Relaxed structures from a DFT study of interstitial H near the interface of Al2O3 on cation-terminated In0.5Ga0.5As(001)

They can include metastable forms and reference structures, such as a clean host or a free molecule. Learned potentials proposed many of the starting structures, and made any amorphous part.

A periodic cell (Al58As48Ga28H3In28O98, net moment 1 μB), relaxed in HSE06:
263
Lattice="11.849 0 0 0 11.7451 0 0.4268 0.5867 31.418" pbc="T T T"
In 6.52 5.647 0.034
In 0.503 0.105 0.079
Ga 9.094 3.139 0.087
O 7.877 10.588 0.13
Ga 2.681 3.31 0.244
In 11.419 6.62 0.275
In 6.147 0.053 0.47
Ga 2.932 9.164 0.847
Ga 8.974 9.274 0.849
As 4.409 4.732 1.519
As 7.66 1.81 1.656
As 10.272 4.709 1.654
As 1.698 1.671 1.831
As 1.554 7.47 1.818
As 7.541 7.465 1.757
As 10.568 10.772 1.875
As 4.444 10.619 2.013
In 0.06 3.217 3.12
In 5.946 3.264 3.082
Ga 9.041 0.365 3.217
Ga 3.117 6.079 3.179
Ga 8.903 6.07 3.245
In 6.015 8.957 3.296
In 0.099 9.114 3.314
Ga 3.024 0.342 3.397
As 1.705 4.63 4.621
As 7.654 10.539 4.616
As 4.484 1.794 4.712
As 10.332 1.832 4.71
As 7.536 4.626 4.691
As 4.352 7.58 4.728
As 10.319 7.57 4.667
As 1.697 10.543 4.79
In 6.055 0.239 6.123
In 0.114 6.119 6.1
Ga 8.974 9.07 6.125
In 11.904 0.303 6.164
Ga 3.055 3.211 6.151
Ga 8.94 3.222 6.179
In 5.991 6.127 6.171
Ga 3.04 9.069 6.223
As 7.601 1.72 7.63
As 1.683 1.751 7.619
As 4.402 4.661 7.637
As 10.351 4.682 7.597
As 1.657 7.584 7.631
As 7.595 7.625 7.607
As 4.442 10.548 7.619
As 10.323 10.537 7.606
Ga 3.051 0.263 9.069
Ga 8.969 0.253 9.089
In 6.007 3.194 9.098
In 11.921 3.205 9.091
Ga 3.033 6.122 9.086
Ga 8.988 6.155 9.051
In 5.998 9.07 9.106
In 11.897 9.057 9.081
As 7.632 4.69 10.518
As 4.407 7.566 10.548
As 1.653 10.537 10.51
As 4.412 1.719 10.552
As 10.338 1.721 10.554
As 1.652 4.688 10.561
As 10.335 7.577 10.575
As 7.599 10.534 10.56
Ga 2.982 9.026 11.948
In 11.926 0.238 12.02
In 6.043 0.292 12.032
Ga 3.026 3.199 11.98
Ga 8.988 3.233 11.999
In 6.052 6.136 12.018
Ga 8.944 9.04 12.016
In 11.931 6.13 12.088
As 4.376 10.488 13.337
As 4.448 4.63 13.423
As 1.645 1.764 13.45
As 7.624 1.815 13.481
As 1.647 7.644 13.548
As 7.612 7.588 13.547
As 10.296 10.509 13.46
As 10.357 4.628 13.557
Ga 3.048 11.97 14.754
Ga 8.983 0.296 14.889
Ga 3.095 6.098 14.858
In 5.947 9.126 14.885
In 5.95 3.178 14.997
Ga 8.984 6.085 15.032
In 11.755 9.015 15.03
In 11.931 3.146 15.074
As 1.581 10.662 16.236
As 4.499 1.432 16.324
As 7.365 10.827 16.275
As 1.893 4.564 16.352
As 4.474 7.536 16.364
As 10.382 1.545 16.531
As 7.63 4.533 16.502
As 10.297 7.51 16.638
Ga 2.812 8.952 17.43
Ga 8.642 9.167 17.41
Ga 3.091 2.838 17.644
In 6.394 6.421 17.775
Ga 8.861 2.817 17.992
In 0.415 5.924 18.004
In 0.447 0.432 18.085
O 1.53 7.78 18.163
In 6.051 0.402 18.287
O 7.316 8.168 18.346
O 1.608 2.119 18.622
O 7.834 1.493 18.933
H 11.07 8.629 18.863
O 4.345 3.298 18.971
H 9.618 3.713 19.016
O 2.735 9.898 19.112
O 8.678 10.165 19.127
O 11.459 9.331 19.409
O 3.483 6.027 19.543
O 4.302 0.673 19.619
Al 1.345 8.665 19.644
Al 7.162 9.28 19.714
O 5.672 10.217 19.665
O 0.762 4.681 19.799
Al 4.644 4.807 19.794
O 6.145 5.79 19.794
O 11.673 11.635 20.033
Al 1.177 3.002 20.091
Al 3.982 10.74 20.109
Al 10.101 10.687 20.106
Al 4.383 2.231 20.592
O 11.978 7.207 20.616
Al 8.02 1.497 20.745
O 11.494 2.475 20.811
O 6.294 2.214 20.911
Al 3.221 6.794 21.03
O 2.408 8.308 21.007
O 9.574 0.479 21.105
O 2.623 2.943 21.115
Al 0.537 5.622 21.232
O 7.25 8.208 21.168
Al 6.268 6.695 21.348
O 4.792 4.03 21.396
O 9.713 9.481 21.352
O 8.609 3.105 21.496
Al 11.457 0.823 21.626
Al 11.041 8.339 21.568
O 3.226 10.658 21.803
Al 10.347 3.317 21.919
Al 6.742 3.7 21.914
O 2.195 5.683 22.008
O 4.651 6.939 22.026
O 7.374 11.964 21.95
O 4.336 1.229 22.198
O 11.003 4.973 22.178
O 1.266 0.925 22.416
Al 3.118 4.096 22.449
O 6.998 5.443 22.366
Al 8.508 8.567 22.477
O 0.424 9.215 22.471
Al 2.254 9.287 22.478
Al 6.013 1.118 22.629
O 9.928 7.412 22.577
Al 8.991 11.564 22.841
Al 2.907 12.137 22.831
O 10.87 11.489 23.049
O 11.044 2.393 23.268
O 6.554 2.721 23.367
Al 10.334 6.005 23.524
O 1.651 3.772 23.62
O 8.586 9.981 23.614
O 4.202 4.773 23.714
O 2.935 8.124 23.652
Al 1.066 2.095 23.791
Al 3.861 6.579 23.821
O 7.633 7.711 23.826
Al 11.89 10.33 23.839
O 8.871 1.217 23.972
Al 7.311 6.007 24.054
O 1.865 10.364 24.092
O 8.99 5.189 24.262
O 6.214 0.488 24.396
O 2.829 1.314 24.369
O 11.81 6.375 24.439
Al 7.358 1.815 24.617
Al 1.243 5.127 24.74
O 5.329 6.829 24.756
Al 10.344 1.729 24.919
Al 2.452 9 25.111
Al 8.218 8.966 25.077
O 12.12 1.471 25.231
O 11.079 9.589 25.212
Al 5.077 4.676 25.259
O 6.837 4.806 25.256
O 2.68 5.965 25.265
O 6.399 9.572 25.393
O 9.521 7.595 25.55
Al 8.568 4.166 25.74
Al 11.444 7.799 25.708
O 10.274 3.393 25.811
Al 3.731 1.49 25.892
Al 5.442 8.185 25.907
Al 6.123 11.252 25.875
O 4.664 3.052 25.977
O 7.868 2.548 26.074
O 1.286 8.336 26.214
O 3.774 8.781 26.227
O 9.786 0.532 26.287
O 1.075 4.33 26.319
O 4.619 11.839 26.55
O 8.638 9.732 26.665
Al 10.328 10.538 26.688
Al 0.778 1.077 26.839
O 4.567 5.381 26.915
Al 2.66 5.129 27.032
O 11.177 6.589 27.049
O 2.431 1.512 27.128
Al 11.462 3.692 27.108
Al 9.413 6.683 27.054
O 6.613 7.495 27.087
O 12.137 11.202 27.051
O 6.991 12.079 27.223
O 8.745 5.084 27.268
Al 8.497 1.319 27.39
Al 2.645 8.114 27.602
Al 4.885 3.69 27.747
O 11.59 2.09 27.874
O 1.956 6.478 27.987
Al 7.671 8.872 28.018
Al 5.635 6.358 28.134
O 3.136 3.833 28.215
O 10.863 9.479 28.193
Al 12.145 6.23 28.45
O 4.206 7.58 28.406
O 6.095 9.725 28.43
Al 5.451 12.145 28.364
O 4.943 2.122 28.48
O 8.779 2.709 28.534
O 6.286 4.646 28.485
O 8.9 7.504 28.457
Al 0.411 10.429 28.6
Al 8.024 4.257 28.734
O 11.787 4.52 28.696
O 2.005 9.55 28.675
Al 3.112 1.978 28.765
O 9.276 12.103 28.847
O 3.748 11.926 29.145
Al 10.642 1.397 29.245
Al 10.025 8.508 29.448
Al 5.234 8.585 29.423
O 8.483 9.55 29.484
O 11.478 7.221 29.674
O 11.809 11.771 29.717
O 6.212 7.133 29.755
Al 3.065 10.495 29.756
Al 8.101 11.195 29.787
O 6.542 12.051 29.841
O 1.74 2.14 29.914
Al 0.662 3.546 30.03
O 8.328 4.775 30.449
O 10.91 2.688 30.559
O 4.213 9.396 30.573
H 4.144 3.237 30.688
O 1.514 4.65 31.077
O 10.45 8.806 31.177
O 2.174 10.786 31.237

A periodic cell (Al58As48Ga28H3In28O98, charge -1), relaxed in HSE06:
263
Lattice="11.849 0 0 0 11.7451 0 0.4268 0.5867 31.418" pbc="T T T"
In 6.505 5.633 0.033
In 0.492 0.101 0.081
Ga 9.08 3.127 0.076
O 7.864 10.582 0.124
Ga 2.665 3.298 0.243
In 11.411 6.604 0.272
In 6.137 0.048 0.463
Ga 2.921 9.161 0.849
Ga 8.96 9.264 0.841
As 4.394 4.723 1.525
As 7.649 1.803 1.655
As 10.259 4.697 1.652
As 1.684 1.665 1.836
As 1.543 7.464 1.82
As 7.528 7.456 1.756
As 10.552 10.761 1.875
As 4.437 10.614 2.015
In 0.047 3.212 3.129
In 5.936 3.257 3.089
Ga 9.029 0.356 3.221
Ga 3.107 6.076 3.187
Ga 8.893 6.063 3.246
In 6.005 8.95 3.303
In 0.085 9.106 3.319
Ga 3.015 0.336 3.402
As 1.693 4.627 4.628
As 7.643 10.532 4.624
As 4.475 1.787 4.72
As 10.321 1.822 4.715
As 7.527 4.621 4.695
As 4.341 7.575 4.737
As 10.308 7.561 4.675
As 1.685 10.537 4.793
In 6.045 0.232 6.139
In 0.105 6.115 6.118
Ga 8.964 9.063 6.138
In 11.895 0.296 6.178
Ga 3.045 3.208 6.162
Ga 8.93 3.214 6.19
In 5.983 6.121 6.183
Ga 3.029 9.069 6.236
As 1.674 1.748 7.629
As 7.593 1.715 7.643
As 4.397 4.653 7.646
As 10.343 4.671 7.608
As 1.647 7.586 7.645
As 7.582 7.622 7.618
As 4.429 10.546 7.634
As 10.314 10.531 7.617
Ga 8.959 0.245 9.109
Ga 3.043 0.27 9.093
In 5.992 3.18 9.122
In 11.914 3.198 9.115
Ga 3.033 6.124 9.098
Ga 8.98 6.147 9.063
In 5.986 9.069 9.129
In 11.885 9.055 9.109
As 7.623 4.68 10.524
As 1.648 10.543 10.526
As 4.404 1.715 10.589
As 10.332 1.71 10.574
As 1.659 4.685 10.564
As 4.402 7.559 10.567
As 10.32 7.564 10.584
As 7.587 10.536 10.577
Ga 3.035 3.227 12.02
Ga 8.976 3.225 12.02
In 6.061 6.13 12.044
Ga 2.979 9.034 11.973
Ga 8.912 9.016 12.035
In 11.927 0.239 12.059
In 6.033 0.278 12.081
In 11.94 6.125 12.093
As 4.397 10.446 13.381
As 10.288 10.479 13.449
As 1.641 1.795 13.479
As 7.597 1.836 13.516
As 4.438 4.677 13.473
As 10.338 4.65 13.544
As 1.626 7.658 13.544
As 7.584 7.588 13.577
Ga 3.038 11.95 14.739
Ga 3.191 6.281 14.917
Ga 8.946 11.99 14.859
In 5.866 9.006 15.021
In 11.828 3.13 15.081
In 5.928 3.217 15.069
Ga 9.019 6.132 15.072
In 11.716 8.978 15.061
As 1.965 4.497 16.213
As 1.59 10.631 16.204
As 4.54 1.358 16.312
As 7.405 10.728 16.273
As 10.402 1.426 16.481
As 7.715 4.491 16.53
As 4.564 7.415 16.619
As 10.386 7.425 16.7
Ga 2.899 8.999 17.434
Ga 8.728 9.091 17.441
Ga 3.134 2.773 17.603
Ga 8.904 2.704 17.908
In 0.508 0.412 18.032
O 1.52 7.881 18.17
In 1.542 5.853 18.274
O 7.348 8.133 18.346
In 6.105 12.065 18.28
O 1.631 2.128 18.591
In 7.778 6.094 18.56
O 7.832 1.449 18.915
O 4.332 3.345 18.935
H 9.687 3.519 18.979
O 2.735 9.972 19.088
O 8.723 10.146 19.117
O 4.335 0.696 19.6
O 3.346 5.999 19.552
O 5.697 10.234 19.64
Al 4.66 4.854 19.74
H 9.08 5.99 19.693
Al 1.232 8.723 19.674
Al 7.191 9.271 19.698
O 0.799 4.651 19.81
O 11.439 9.336 19.825
O 6.097 5.857 19.854
O 11.649 11.77 19.932
Al 1.191 2.955 20.09
Al 10.17 10.651 20.093
Al 3.985 10.764 20.094
Al 4.406 2.256 20.564
O 12.062 7.154 20.64
Al 8.041 1.497 20.725
O 11.506 2.521 20.835
O 6.305 2.239 20.888
O 2.421 8.365 20.972
O 9.603 0.526 21.104
O 2.638 2.928 21.102
Al 3.159 6.829 21.071
O 7.222 8.229 21.187
Al 0.513 5.593 21.256
O 4.777 4.059 21.355
Al 6.241 6.727 21.407
Al 11.029 8.424 21.391
O 8.599 3.123 21.488
O 9.608 9.634 21.468
Al 11.448 0.84 21.589
O 3.221 10.678 21.802
Al 10.329 3.319 21.929
Al 6.751 3.708 21.903
O 7.379 11.957 21.91
O 2.188 5.669 22.027
O 4.606 6.932 22.029
O 4.349 1.253 22.178
O 10.987 4.965 22.187
O 1.264 0.95 22.383
Al 3.125 4.085 22.436
O 6.979 5.446 22.386
O 9.923 7.447 22.476
Al 8.503 8.597 22.492
O 0.399 9.156 22.511
Al 2.218 9.302 22.471
Al 6.026 1.114 22.596
Al 2.909 0.425 22.794
Al 9.021 11.493 22.776
O 10.9 11.494 23.037
O 11.031 2.405 23.28
O 6.567 2.713 23.35
Al 10.317 6.062 23.467
O 1.64 3.766 23.607
O 2.915 8.121 23.641
O 4.197 4.762 23.71
O 8.554 9.99 23.681
Al 1.041 2.093 23.773
Al 3.825 6.567 23.828
O 7.621 7.704 23.83
Al 11.865 10.292 23.826
O 8.881 1.165 23.94
Al 7.342 5.997 24.052
O 1.84 10.36 24.098
O 2.825 1.318 24.348
O 9.008 5.202 24.251
O 6.209 0.479 24.372
O 11.784 6.381 24.429
Al 7.382 1.783 24.577
Al 1.21 5.121 24.719
O 5.289 6.82 24.768
Al 10.335 1.699 24.895
Al 2.428 8.996 25.099
Al 8.193 8.961 25.095
O 12.114 1.461 25.223
Al 5.081 4.687 25.249
O 11.059 9.583 25.225
O 6.843 4.812 25.257
O 2.651 5.953 25.253
O 6.373 9.564 25.409
O 9.498 7.593 25.552
Al 8.573 4.154 25.723
Al 11.428 7.793 25.696
O 10.263 3.37 25.809
Al 3.723 1.493 25.869
Al 5.415 8.178 25.908
Al 6.112 11.255 25.854
O 7.867 2.53 26.039
O 4.654 3.057 25.971
O 1.27 8.326 26.213
O 3.748 8.777 26.225
O 9.777 0.519 26.287
O 1.054 4.325 26.306
O 4.613 11.846 26.538
O 8.619 9.72 26.687
Al 10.312 10.524 26.685
Al 0.77 1.063 26.825
O 4.547 5.379 26.911
Al 2.639 5.12 27.012
O 11.161 6.588 27.046
O 2.422 1.504 27.112
Al 11.451 3.674 27.096
Al 9.398 6.675 27.051
O 6.59 7.491 27.093
O 12.125 11.194 27.058
O 6.978 12.07 27.217
O 8.735 5.073 27.259
Al 8.485 1.313 27.372
Al 2.624 8.107 27.592
Al 4.866 3.686 27.734
O 11.587 2.076 27.874
O 1.942 6.466 27.979
Al 7.655 8.86 28.027
Al 5.611 6.351 28.131
O 3.114 3.825 28.202
O 10.849 9.468 28.2
Al 12.13 6.22 28.439
O 4.185 7.577 28.407
Al 5.44 12.144 28.35
O 4.927 2.121 28.478
O 8.743 2.701 28.519
O 6.266 4.642 28.48
O 8.884 7.487 28.462
O 6.087 9.716 28.453
Al 0.398 10.417 28.601
Al 3.098 1.969 28.749
Al 8.004 4.252 28.72
O 11.773 4.508 28.686
O 1.99 9.539 28.681
O 9.263 12.097 28.845
O 3.737 11.915 29.132
Al 10.64 1.374 29.238
Al 10.013 8.493 29.447
Al 5.216 8.574 29.428
O 8.473 9.537 29.494
O 11.466 7.202 29.673
O 11.798 11.755 29.725
O 6.187 7.118 29.76
Al 3.054 10.488 29.754
Al 8.085 11.185 29.777
O 6.529 12.049 29.836
O 1.732 2.129 29.91
Al 0.651 3.535 30.016
O 8.312 4.763 30.442
O 10.898 2.675 30.549
O 4.196 9.388 30.578
H 4.134 3.23 30.692
O 1.499 4.637 31.07
O 10.441 8.791 31.178
O 2.169 10.788 31.239

A periodic cell (Al58As48Ga28H3In28O98, charge -1), relaxed in HSE06:
263
Lattice="11.849 0 0 0 11.7451 0 0.4268 0.5867 31.418" pbc="T T T"
In 6.523 5.63 0.036
In 0.484 0.118 0.065
Ga 9.098 3.137 0.085
O 7.858 10.584 0.116
Ga 2.664 3.311 0.234
In 11.43 6.609 0.272
In 6.144 0.064 0.454
Ga 2.922 9.185 0.849
Ga 8.966 9.274 0.827
As 4.394 4.74 1.519
As 7.65 1.818 1.653
As 10.264 4.715 1.656
As 7.531 7.471 1.748
As 1.681 1.68 1.827
As 1.548 7.486 1.82
As 10.547 10.782 1.864
As 4.439 10.639 2.011
In 0.052 3.228 3.123
In 5.933 3.274 3.079
Ga 9.027 0.375 3.215
Ga 3.11 6.096 3.179
Ga 8.893 6.085 3.24
In 6.007 8.97 3.288
In 0.081 9.131 3.305
Ga 3.012 0.359 3.392
As 1.689 4.652 4.622
As 7.637 10.556 4.616
As 4.467 1.813 4.711
As 10.315 1.849 4.707
As 7.521 4.645 4.685
As 4.34 7.602 4.726
As 10.303 7.591 4.662
As 1.679 10.561 4.782
In 6.038 0.26 6.123
In 0.096 6.146 6.101
Ga 8.96 9.092 6.126
In 11.891 0.324 6.162
Ga 3.04 3.235 6.151
Ga 8.923 3.244 6.176
In 5.977 6.148 6.169
Ga 3.022 9.092 6.22
As 1.665 1.778 7.616
As 7.58 1.75 7.626
As 4.385 4.688 7.635
As 10.325 4.716 7.593
As 1.636 7.613 7.63
As 7.576 7.65 7.603
As 4.417 10.576 7.614
As 10.306 10.565 7.605
Ga 3.032 0.295 9.074
Ga 8.951 0.288 9.086
In 5.986 3.221 9.104
In 11.907 3.248 9.081
Ga 3.013 6.151 9.086
Ga 8.961 6.184 9.061
In 5.978 9.1 9.098
In 11.879 9.09 9.089
As 10.316 1.775 10.534
As 7.594 4.726 10.528
As 4.384 7.602 10.536
As 1.636 10.574 10.515
As 7.57 10.576 10.543
As 4.389 1.753 10.558
As 1.638 4.718 10.56
As 10.311 7.611 10.572
In 6.021 0.324 12.04
In 11.916 0.314 12.006
Ga 3.006 3.234 12.001
Ga 8.968 3.273 12.005
In 5.999 6.168 12.034
Ga 2.974 9.061 11.956
Ga 8.903 9.078 12.003
In 11.917 6.167 12.087
As 4.364 10.523 13.35
As 10.25 10.599 13.389
As 1.633 1.804 13.475
As 7.594 1.859 13.477
As 4.398 4.674 13.46
As 10.333 4.679 13.543
As 7.56 7.635 13.524
As 1.632 7.687 13.535
Ga 3.043 12.001 14.787
Ga 8.952 0.335 14.886
Ga 3.042 6.142 14.913
In 11.731 9.132 14.932
In 5.913 9.151 14.922
In 5.953 3.242 15.017
Ga 8.988 6.191 15.009
In 11.907 3.212 15.079
As 1.586 10.653 16.232
As 4.503 1.482 16.329
As 7.392 10.809 16.289
As 1.796 4.66 16.425
As 4.439 7.558 16.407
As 10.381 1.573 16.498
As 7.666 4.583 16.488
As 10.346 7.619 16.498
Ga 8.713 9.153 17.44
Ga 2.739 8.918 17.513
Ga 3.084 2.904 17.647
In 6.404 6.44 17.784
In 0.473 0.468 18.038
Ga 8.842 2.781 17.99
In 0.301 5.926 18.154
O 1.414 7.763 18.209
In 6.051 0.366 18.293
O 7.351 8.174 18.346
O 1.641 2.134 18.618
H 10.555 5.422 18.568
O 7.828 1.44 18.916
O 4.36 3.31 18.97
H 9.535 3.641 19.071
O 2.757 9.886 19.107
O 8.745 10.136 19.128
O 3.552 6.056 19.544
O 4.319 0.658 19.61
Al 1.168 8.553 19.743
Al 7.211 9.286 19.728
O 5.709 10.222 19.656
Al 4.682 4.809 19.804
O 6.192 5.781 19.793
O 0.969 4.667 19.872
O 11.419 9.292 19.872
O 11.669 11.737 19.933
Al 1.247 2.978 20.122
Al 10.19 10.635 20.115
Al 3.986 10.716 20.101
Al 4.424 2.21 20.591
Al 8.067 1.464 20.734
O 12.034 7.128 20.684
O 11.54 2.506 20.819
O 6.33 2.181 20.898
Al 3.26 6.817 21.027
O 2.413 8.306 21.002
O 9.63 0.51 21.099
O 2.694 2.897 21.147
O 7.258 8.21 21.179
Al 0.623 5.579 21.292
Al 6.303 6.687 21.349
O 4.849 4.015 21.395
Al 11.01 8.419 21.445
O 8.633 3.095 21.487
O 9.596 9.648 21.508
Al 11.476 0.831 21.587
O 3.221 10.643 21.801
Al 10.37 3.312 21.917
Al 6.783 3.671 21.898
O 7.413 11.91 21.914
O 4.691 6.942 22.033
O 2.292 5.691 22.067
O 4.384 1.188 22.19
O 11.046 4.954 22.186
O 7.04 5.42 22.35
O 1.287 0.931 22.386
Al 3.173 4.074 22.463
O 9.906 7.426 22.487
Al 8.491 8.586 22.519
O 0.405 9.123 22.549
Al 2.229 9.268 22.476
Al 6.063 1.075 22.602
Al 9.051 11.454 22.777
Al 2.926 12.134 22.806
O 10.925 11.477 23.037
O 11.06 2.387 23.267
O 6.607 2.682 23.347
Al 10.357 6.039 23.455
O 1.659 3.766 23.606
O 4.238 4.756 23.719
O 2.951 8.123 23.657
O 8.561 9.97 23.711
Al 1.072 2.084 23.77
Al 3.846 6.559 23.791
O 7.614 7.685 23.846
Al 11.891 10.288 23.845
O 8.909 1.141 23.939
Al 7.398 5.964 24.018
O 1.864 10.359 24.102
O 9.049 5.178 24.237
O 2.847 1.325 24.345
O 6.242 0.455 24.378
O 11.808 6.38 24.429
Al 7.413 1.761 24.58
Al 1.233 5.114 24.726
O 5.269 6.794 24.805
Al 10.361 1.684 24.884
Al 8.196 8.941 25.118
Al 2.455 8.995 25.108
O 12.137 1.449 25.219
O 6.877 4.817 25.247
O 11.075 9.579 25.238
Al 5.103 4.747 25.267
O 2.675 5.935 25.263
O 6.378 9.55 25.428
O 9.507 7.584 25.558
Al 8.596 4.143 25.716
Al 11.446 7.789 25.696
O 10.282 3.356 25.798
Al 3.741 1.518 25.867
Al 5.419 8.162 25.922
Al 6.122 11.244 25.861
O 7.884 2.521 26.044
O 4.668 3.087 25.978
O 1.288 8.323 26.214
O 3.762 8.788 26.248
O 9.795 0.51 26.287
O 1.064 4.322 26.312
O 4.628 11.864 26.537
O 8.63 9.709 26.704
Al 10.323 10.517 26.693
Al 0.784 1.065 26.827
O 4.567 5.393 26.946
Al 2.655 5.124 27.016
O 11.178 6.59 27.047
O 2.435 1.517 27.108
Al 11.459 3.673 27.093
Al 9.415 6.668 27.055
O 6.602 7.489 27.112
O 12.14 11.194 27.065
O 6.989 12.065 27.221
O 8.768 5.057 27.256
Al 8.502 1.297 27.366
Al 2.635 8.113 27.604
Al 4.883 3.696 27.739
O 11.598 2.079 27.874
O 1.956 6.469 27.987
Al 7.669 8.846 28.041
O 3.127 3.831 28.21
Al 5.628 6.353 28.154
O 10.862 9.47 28.21
Al 5.445 12.158 28.346
Al 12.144 6.219 28.441
O 4.196 7.586 28.427
O 4.939 2.131 28.484
O 8.809 2.688 28.525
O 6.3 4.636 28.484
O 8.901 7.473 28.471
O 6.114 9.718 28.478
Al 0.4 10.431 28.613
Al 3.107 1.98 28.745
Al 8.039 4.24 28.718
O 11.776 4.51 28.684
O 1.993 9.546 28.691
O 9.258 12.079 28.838
O 3.743 11.925 29.128
Al 10.607 1.404 29.225
Al 5.227 8.581 29.444
Al 10.029 8.488 29.453
O 8.488 9.521 29.512
O 11.477 7.199 29.677
O 11.784 11.778 29.723
O 6.196 7.121 29.776
Al 3.061 10.499 29.753
Al 8.075 11.171 29.767
O 6.532 12.061 29.832
O 1.745 2.141 29.912
Al 0.656 3.54 30.01
O 8.332 4.759 30.442
O 10.905 2.686 30.556
O 4.204 9.405 30.586
H 4.147 3.255 30.691
O 1.497 4.649 31.066
O 10.46 8.795 31.184
O 2.17 10.807 31.235
